Calculations on Zn-site Ga in ScZnInO4 in R3m, rhombohedral (substituted fraction x = 1/4) with DFT-PBEsol yield a substitution energy of -0.17 eV.
Calculations on S-site Se (next to 1 Sn and 2 Zr) in ZrSnS4 in Imma, orthorhombic (substituted fraction x = 1/16) with PBE+rVV10L (remark: doubtful: it includes the strain energy of another functional's geometry) yield a substitution energy of 0.33 eV.
Calculations on Hg substituting for Al (site 2 of 3) in GaAlP2 in P3m1 (1 in 9) with MACE-MPA-0 (machine-learned potential) yield a substitution energy of 1.80 eV.
Calculations on O-site P (next to 3 Mg and 1 Zn) in MgZnO2 in P3m1, trigonal (substituted fraction x = 1/18) with SevenNet-l3i5 (machine-learned potential) yield a substitution energy of 6.02 eV.